When CdAlAsSe (Pmn21) is calculated with r²SCAN, the shear modulus G is 27 GPa and the elastic modulus is 70 GPa. We ran r²SCAN on rhombohedral NaPbF$_3$ (R3c) and found that its theoretical density is 6.04 g/cm3, its E$_{hull}$ (compound itself excluded from the hull) is 19 meV atom⁻¹ and its cohesive energy is 4.00 eV atom⁻¹. When CdZn3Se4 (P-43m) is calculated with r2SCAN+rVV10, the mean atomic volume is 23.8 Å3/atom. We ran HSE on monoclinic SrYScTe$_4$ (P2/m) and found that its computed energy band gap is 1.08 eV. When Ca4MgO5 (C2/m) is calculated with DD-RSH-CAM, the computed DD-RSH-CAM minimum direct gap minus fundamental gap is 0.09 eV. When ZrVFe (Amm2) is calculated with r²SCAN, the theoretical density is 6.97 g/cm3, the E$_{hull}$ (compound itself excluded from the hull) is 11 meV atom⁻¹, the cohesive energy is 5.10 eV atom⁻¹ and the Fermi-level density of states is 0.76 per eV per atom. We ran PBEsol+DMFT at 600 K with a fixed double counting on D8₈ Mn$_5$Si$_3$ and found that its magnetic-ion PDOS normalized to the total DOS at the poorer DMFT gap edge (0 when the gap is absent or determined by a wide band) is 0.00 % and its DMFT average long-lived local moment per Mn atom is 2.06 μB. When orthorhombic Ba$_3$P$_4$ (Fdd2) is calculated with diffusion Monte Carlo on cohesion (with LDA's fixed nodes), the DMC cohesive energy is 3.82 eV atom⁻¹. We ran r²SCAN on Fe3Al2B2 (Cmmm) and found that its magnetization μ_0M (r2SCAN) is 0.00 T. When tetragonal Li$_2$MgSnSe$_4$ (I$\bar{4}$) is calculated with r²SCAN, the computed energy band gap is 2.30 eV. When Li2MgSnSe4 (orthorhombic) is measured, the band gap is 2.62 eV. We ran r²SCAN on Chevrel phase CaMo$_6$Se$_8$ and found that its theoretical density is 6.53 g/cm3, its E$_{hull}$ (compound itself excluded from the hull) is 6 meV atom⁻¹, its cohesive energy is 4.57 eV atom⁻¹ and its Fermi-level density of states is 0.55 per eV per atom. When orthorhombic Sr(OH)$_2$ (Pnma) is calculated with HSE, the computed smallest valence-to-conduction band separation at the same k-point is 6.08 eV.